Calculated properties

Within LDA, Au$_8$In (space group C2/m, monoclinic) (remark: doubtful: it includes the strain energy of another functional's geometry) is found to have a formation energy of -0.07 eV per atom.

Within r2SCAN+rVV10+SOC, Zn4TeSe3 (space group I4mm) is found to have a formation energy of -0.57 eV per atom.

PdGeSe$_4$ (space group P2/m, monoclinic) was studied in r2SCAN+D3(BJ), where its formation energy equals -0.27 eV per atom.

Within HSE06, MnCoPdAu6 (space group Cm) is found to have a formation energy of -0.21 eV per atom.

Within r2SCAN, Sr$_2$Pd$_3$ZnSi$_4$ (space group P-4m2, tetragonal) is found to have a formation energy of -0.64 eV per atom.

SrInAlTe$_4$ (space group P4/nbm, tetragonal) was studied in r2SCAN+rVV10, where its formation energy equals -0.95 eV per atom.

Within PBEsol, PdAuSnSb (space group P3m1, trigonal) is found to have a formation energy of -0.33 eV per atom.

Ca$_2$MoO$_5$ (space group C2, monoclinic) was studied in HSE06, where its formation energy equals -2.61 eV per atom.

Hf$_2$MoPtSi$_2$ (space group Pmc2$_1$, orthorhombic) was studied in r2SCAN, where its formation energy equals -0.85 eV per atom.

TiPt$_3$Se$_8$ (space group P2/m, monoclinic) was studied in LDA (remark: doubtful: it includes the strain energy of another functional's geometry), where its formation energy equals -0.51 eV per atom.

PbGeSi$_{14}$C$_4$ (space group P1, triclinic) was studied in LDA (remark: doubtful: it includes the strain energy of another functional's geometry), where its formation energy equals 0.31 eV per atom.

A freestanding sheet of ordered Hf$_{0.25}$Zr$_{0.25}$Ti$_{0.5}$S$_2$ (space group C2/m, monoclinic) (layer count 1) was studied in MACE-MPA-0+D3(BJ) (machine-learned potential), where its formation energy equals -1.42 eV per atom.